First-principles data

fluorinated monoclinic HfO2(001), with 7.6 bridging F per nm², surface Hf atom (bonded to 4 O and 2 F, and to O of the adsorbate; 1.0 Å below the adsorbate-free surface's top heavy atom) beside reacted hexafluoroacetylacetone (enol) (split into C5HF6O2 (on Hf) and H (on O)), coverage 0.95 per nm² / r2SCAN ΔSCF on r2SCAN+rVV10 geometries (remark: its lab check passed, but had no case like this; one of several forms of this termination; the surface is metastable, as it has a lower form; its calibration, in a metal, may not carry over; other products may be lower; less sure for a transition metal in a compound) / BE(Hf 4f7/2) relative to E_vac of the surface prior to adsorption (single-line experimental calibration) 22.67 eV